{"compound": "SnPd2Pt2", "system": "(100) surface slab, ~9 Å thick ({100} of the parent tetragonal lattice)", "method": "PBEsol+DMFT", "max. long-lived d moment (PM state) [Bohr magnetons]": 0.042, "largest instantaneous d-electron local moment [Bohr magnetons]": 0.727, "quasiparticle mass enhancement 1/Z": 1.032}
{"compound": "orthorhombic SnAg4Au", "space_group": "Amm2", "system": "(010) surface, slab thickness = 9.2 Å", "method": "AM05", "E_vac − EF [eV]": 4.18}